ZrC (Fm-3m), interstitial Pd | PBEsol on r²SCAN geometries (remark: not checked against measurements; it pushes an atom of C off its site) | dissolution energy of Pd, referenced to bulk Pd: 5.74 eV
In vacancy with 3 added H atoms near the amorphous HfO2/amorphous In2O3 interface, distance from interface 1 into the amorphous In2O3: 3.0 Å | r²SCAN (remark: one site in one model; one charge is only metastable; the glass itself may hold the carrier; the same calculation in HSE06 missed its lab check) | defect level (+2/+1) above E_V of a-In2O3: 1.15 eV
sinoite (disilicon dinitride oxide), Co incorporated on the Si sublattice, charge -2, spin 3/2, about C1 symmetry, nucleus: N with 2 Si at 1.64 to 1.65 Å and 1 Co at 1.95 Å, 1.95 Å from the atom with the most spin | HSE06 | isotropic part of the nitrogen-14 hyperfine tensor: 3.68 MHz | nitrogen-14 anisotropic hyperfine parameter (A∥ − a)/2: 0.81 MHz | C_Q(¹⁴N): 1.10 MHz | asymmetry parameter of the electric-field-gradient (EFG) tensor: 0.86 | spin-up minus spin-down electron count in the atom's Voronoi cell: 0.053 electrons | atomic s spin population ρ_s (PAW sphere): 0.004 electrons
Si(100)-(2×1):Br with Br–Si–Si–Br dimers, O atom (in Cl2MoO2; bonded to Mo) of reacted MoO2Cl2 (turned into BrCl2MoO2 (with Br from the slab, on Si)), θ = 0.85 nm⁻² | r²SCAN on r²SCAN+rVV10 geometries (remark: other products may be lower) | Bader charge on O in the ground state: -0.68 e
gaseous TeH(NEt2)⁺, doublet, cation of: (diethylamido)hydridotellurium | ωB97X-D3(BJ) (remark: the ion is at best metastable) | Te–H interatomic distance (central atom to ligand): 1.655 angstrom | Te–N separation: 1.959 angstrom | H–Te–N valence angle: 91 °
aluminum (Al) (Fm-3m, #225), randomly distributed substitutional As on Al sites, N_defects/N_sites = 2.9/100 | r²SCAN on PBEsol geometries | approximate Al share of the projected DOS at the Fermi level: 94 % | approximate As share of the projected DOS at the Fermi level: 6 %
bare (110)-oriented NiAl surface, ordered monolayer of the phosphonic acid C6H2F5O3P (R-PO(OH)2 → RPO3H* + ½ H2, R = pentafluorophenyl), 3.46 × 10¹⁴ molecules/cm², 2 per cell | rev-vdW-DF2 (remark: this kind of calculation missed its lab check) | z_max(molecules) − z_max(uncoated surface), excluding H atoms: 8.2 angstrom
Cu(111)/wz-ZnO(0001)/Cu(111) heterostructure under short-circuit conditions, 8 cation planes thick, fcc Cu strained to fit the film, abrupt single-domain model, at the interface that the polarization points toward | r²SCAN+rVV10 (remark: not checked against measurements) | d(outermost film cations–first electrode plane): 2.27 angstrom | interface-plane rumpling on the electrode side: 0.23 angstrom | total Bader charge in the interface-side half of the electrode slab: -1.25 e/nm² | mean Bader charge on the outermost oxygen atoms of the film: -1.25 e | maximum vertical offset Δz of the film's O from its outermost cations (positive toward the electrode): -0.69 angstrom
aluminum antimonide (AlSb), Br incorporated on the Sb sublattice | DD-RSH-CAM | d_NN(Br–Al) at q = 0: 2.53 angstrom | Br displacement from the ideal lattice site, charge state 0: 1.01 angstrom
Sc-substituted ZnO (P63mc, Zn-site dopant fraction 1.39%, dopant density 5.9×10²⁰ cm⁻³), periodically doped with neutral impurities, r2SCAN cell parameters from before doping, excluding SOC | r²SCAN (remark: the same calculation in HSE06 missed its lab check) | E_F relative to the VB edge: 2.115 eV | increase in the optical absorption threshold energy: 0.971 eV | optical effective mass of electrons m*_opt: 0.398 m_e | Drude plasma frequency: 1.43 eV
ScAl (Pm-3m), dissolved Ge, rich limits set by the pure elements or spontaneous vacancies, ignoring other compounds | RPBE on r²SCAN geometries (remark: the same calculation in r2SCAN missed its lab check; this route is in doubt) | Q (V_Sc mechanism, equilibrium, Sc-rich, from the most stable site): 3.97 eV | equilibrium E_a for Al-vacancy-assisted diffusion from the ground-state site, Sc-rich: 2.56 eV | equilibrium E_a for Sc-vacancy-assisted diffusion from the ground-state site, Al-rich: 1.37 eV | Q (V_Al mechanism, equilibrium, Al-rich, from the most stable site): 3.42 eV
reaction Ti(N(CH3)2)2Cl2* → Ti(N(CH3)2)2Cl* + Cl* on Al-terminated γ-TiAl(110) precovered with 7.3 CH3 per nm², lateral cell area: 1.37 nm² | optB88-vdW//rev-vdW-DF2 (remark: the same calculation in rev-vdW-DF2 missed its lab check on clean surfaces' barriers; the surface itself rearranges; the layer rearranges into a lower form than its reference; an adsorbed state may be short-lived; the barrier may be far too high, as the path may not begin at the reactant's lowest pose; counts from the reactant's rearranged layer) | intrinsic activation energy of the surface step, from the adsorbed reactant: 0.81 eV
TiTaN2 (I41/amd, #141), In incorporated on the Ta sublattice, alloy with an ordered atomic arrangement | RPBE on r²SCAN geometries (remark: not checked against measurements) | In impurity formation energy, referenced to bulk In and bulk Ta: 3.99 eV
tungsten disilicide (WSi2) (I4/mmm, #139), vacancy-assisted vanadium migration, substitutional on the W site, paired with V_W | RPBE on r²SCAN geometries (remark: not checked against measurements; may not be converged with the cell's size) | vacancy–solute binding energy, positive for attraction: -0.03 eV
a proton bound to O at the head-to-tail 90° domain wall on (101) in tetragonal PbTiO3, charge +1, defect at (0, 0.5, 0.5) of the non-polar parent's cell, one defect per 89 Å² of wall | r²SCAN on r²SCAN+rVV10 geometries (remark: not checked against measurements; the periodic cell distorts the wall's potential step; uncorrected for its images' field, which can attract the wall) | defect–domain-wall binding energy (positive = attractive): 0.085 eV | absolute difference in defect energy between the two domains: 0.030 eV
interstitial H in the near-interface region of the SiO2/GaN(1-100) system, z = 2.1 Å into a-SiO2 (z = 0 at interface 1), nearest bonded atoms 1 O at q = +1 and 1 Ga at q = -1 | HSE06 (remark: one site in one model; one charge is only metastable; its depth differs with its charge; this method missed its lab check) | E_t − E_v (+1/-1), GaN: 3.46 eV | distance below the GaN CBM of the Fermi level at which charge states +1 and -1 have equal formation energy: -0.25 eV | defect level (+1/-1) above E_V of a-SiO2: 4.42 eV | conduction band minimum of amorphous SiO2 minus the (+1/-1) charge transition level: 3.05 eV
CoO(100) at zero adsorbate coverage, ligand transfer O* + SO2Cl2 → O-SO2Cl* + Cl*, which hands Cl to a top Co atom (originally bonded to 5 O), A = 1.42 nm² per surface cell | HSE06-D3(BJ)//r²SCAN+rVV10 (remark: not checked against measurements; includes a rearrangement of the surface) | ΔE_rxn (separated reactants → product): -2.07 eV
Mo(CH2CHCHCH2)3* → Mo(CH2CHCHCH2)2(CH2CHCCH2)* + H* on Mo(110) precovered with 11.4 H/nm², lateral cell area: 1.75 nm² | rev-vdW-DF2 | TS C···H distance (bond cleavage): 1.69 angstrom | imaginary frequency of the transition state (magnitude, rigid slab): 811 1/cm | net adsorbate charge at the transition state from Bader analysis: -2.31 e | ΔZPE‡ (forward): -0.13 eV
isolated slab with 6 metal-atom layers built from bulk P21/c Hf0.5Zr0.5O2 in the (001) orientation, Hf and Zr in alternate planes, 2×1 cell, bare, doped with 1 Ti for Hf per 53 Å² cell, dopants in the second cation layer at the face with the lower vacuum level before doping | PBEsol on r²SCAN+rVV10 geometries (remark: not checked against measurements) | E_sol vs. TiO2 (rutile, consumed) and HfO2 (monoclinic, released): 0.143 eV per Ti | change in vacuum level difference upon doping (initially higher-E_vac face minus initially lower-E_vac face): 0.02 eV
2H-phase MoTe2 (P63/mmc) with 1% N-for-Te substitution (dopant concentration 2.6×10²⁰ cm⁻³), ordered uncharged dopants in a bulk layered crystal, r2SCAN+rVV10-optimized lattice of the undoped material, spin-orbit effects ignored | r²SCAN on r²SCAN+rVV10 geometries (remark: not checked against measurements; its carriers are neither clearly free nor bound) | theoretical HOMO–LUMO gap of the doped supercell over the sampled k-points: 0.153 eV
hydroxylated α-Al2O3(0001) (15.3 bridging OH/nm²), band of the Ru-C stretch of C bonded to O and Ru (mixed with the skeletal bend at C bonded to O and Ru; skeletal bend at Ru bonded to six C and O; one mode per cell) at the reacting site after the step Ru(chd)(CO)3 → Ru(chd)(CO)2* + CO (chd = 1,3-cyclohexadiene), A_cell = 1.4 nm² | rev-vdW-DF2 (remark: the product may have lower forms) | mean internuclear distance r of the bonds taking part in the stretch: 1.879 angstrom
bixbyite indium oxide, defect pair of N incorporated on the O sublattice and N incorporated on the O sublattice, charge +1, C2 symmetry, local vibrational mode: the only one, mainly a stretch of N-N | PBEsol at r²SCAN's lattice (remark: its lab check passed, but had no case like this) | mode frequency (harmonic): 999 1/cm
polar orthorhombic (Pca21) ZrO2 with Er on 6.25% of the cation sites and compensating vacancies on 1.56% of the O sites, (001) film at -2% biaxial strain, one quasi-random Zr30Er2O63 cell, uniform polarization reversal through the tetragonal structure | LDA (remark: not checked against measurements) | polarization reversal barrier: 23.4 meV per formula unit | relative energy of the reversed state (initial state = 0, dopants not redistributed): 12.9 meV per formula unit | spontaneous polarization P_s (half the switched charge along c): 54.4 μC cm⁻²
amorphous In-Zn-O with In:Zn = 1:1, In atom (bonded to 5 O; to 6 O without the defect; 2.35 Å from the defect) at an O vacancy with one H 3.6 Å away (charge -1; as H on metal; the missing O was bonded to 1 In and 3 Zn; the metals nearest to the vacant site are In at 2.0 Å, Zn at 2.1 Å, In at 2.4 Å, In at 2.6 Å and Zn at 3.1 Å) | r²SCAN (remark: such values missed their lab check, which had only other elements; a learned potential made the glass; it may ionize in a larger cell; metals trap two of the electrons, and in HSE06 such forms are almost never as stable as charge +1) | C_Q(¹¹⁵In): 220 MHz | EFG tensor asymmetry: 0.46